DFT results

1. NaGaTe2 [I4/mcm]: r2SCAN+rVV10, quasi-harmonic to first order thermal pressure coefficient αK_T at 300 K calculated with r²SCAN 2.22 MPa/K, mode-averaged Grüneisen parameter at 300 K calculated with the r²SCAN functional 1.57, mean linear thermal expansion coefficient at 300 K from r2SCAN 28.8 ppm/K
2. Ba<sub>5</sub>Bi<sub>3</sub> [P6<sub>3</sub>/mcm]: r2SCAN+rVV10, quasi-harmonic to first order thermal pressure coefficient αK_T at 300 K calculated with r²SCAN 1.39 MPa/K, mode-averaged Grüneisen parameter at 300 K calculated with the r²SCAN functional 1.50, mean linear thermal expansion coefficient at 300 K from r2SCAN 18.8 ppm/K